Formula; Case; Method; Remark; Result
amorphous multicomponent oxide with In, Ga and Zn cations in a mole ratio of 1:3:6; "Ga atom (with a share of the trapped electrons; neighbours O at 1.89, 1.92 and 1.97 Å; nearest metal Ga at 2.41 Å; 1.69 Å from the defect) at an O vacancy holding one H (charge -1; as H on metal; the missing O was bonded to 1 In, 2 Ga and 1 Zn; nearest metals Ga at 1.7 Å, Ga at 1.7 Å, Zn at 1.9 Å, In at 2.6 Å and Ga at 3.2 Å)"; HSE06 on r2SCAN geometries; "such values missed their lab check; a learned potential made the glass; metals trap two of the electrons, and in HSE06 such forms are almost never as stable as charge +1"; "quadrupole coupling C_Q of ⁷¹Ga -21.8 MHz; field-gradient asymmetry η 0.24"
low-density amorphous InGaZnO4 (4.75 g/cm³); Ga atom (bonded to 4 O at 1.80 to 1.89 Å), defect-free, melt-quenched sample 6; LAK on r2SCAN geometries; "such values missed their lab check; a learned potential made the glass"; quadrupole coupling C_Q of ⁷¹Ga -21.3 MHz